We ran PBEsol on the band of the bend of OH bonded to Si (mixed with the Si-O stretch of OH bonded to Si; O-C stretch of CH3 bonded to O; 2 modes per cell) at the reacting site after the step O-H* + Si(nPr)(OMe)3 → O-Si(nPr)(OMe)2* + MeOH on amorphous SiO2 surface with 4.1 OH groups per nm² (cell area 1.5 nm²) (remark: not checked against measurements; one small patch, and a learned potential made the glass; another conformer than in r2SCAN+rVV10; the product may have lower forms; rough, from few k-points) and found that its in-plane infrared intensity Ix + Iy per cell is 300 km/mol.